monolayer GaSe-type InS on a polar monolayer of α-In2Se3-type In2S3, 1×1 on 1×1 cells, the polar layer strained to fit, the polar layer's dipole towards GaSe-type InS, which lies on its fourfold side; HSE06-D3(BJ) on r2SCAN+rVV10 geometries (remark: not checked against measurements); electric potential of the vacuum above relative to the vacuum below 1.693 V
monolayer PtS2 on a polar monolayer of CuGaP2Se6, √3×√3 on 1×1 cells, rotated by 30°, the polar layer strained to fit, the polar layer's dipole towards PtS2, which lies on its side with the Cu; optB86b-vdW (remark: not checked against measurements; the polarity is only the starting one, as the polar layer doesn't keep both); electric potential of the vacuum above relative to the vacuum below -0.464 V
2D heterojunction of monolayer ZrS2 and polar α-In2Se3-structured monolayer Ga2Se3, 1×1 ZrS2 on the tetrahedral side of a 1×1 polar layer strained to match, P toward ZrS2; rev-vdW-DF2 (remark: not checked against measurements; rough, as the gap is nearly or fully closed); electric potential of the vacuum above relative to the vacuum below 0.349 V
monolayer ZrSe2 on a polar monolayer of α-In2Se3-type Al2Se3, 1×1 on 1×1 cells, the polar layer strained to fit, the polar layer's dipole away from ZrSe2, which lies on its sixfold side; optB86b-vdW (remark: not checked against measurements); electric potential of the vacuum above relative to the vacuum below -1.815 V